With PBEsol, we obtain for the (010) surface of Sc3SiTe2 (C2/m) (18.0 Å film) a work function of 3.81 eV.

With HSE06, we obtain for the (101) surface of Ir2AuSi2 (I4/mmm) (3.5 Å film) a work function of 4.34 eV.

Calculations on the (010) double perovskite La2CoPtO6 surface (slab thickness = 5.8 Å) with optB88-vdW yield a work function of 4.57 eV.

With r²SCAN+SOC, we obtain for the (111) ordered W0.5Mo0.5 surface (Fd-3m) (slab thickness = 14.5 Å) a work function of 4.23 eV.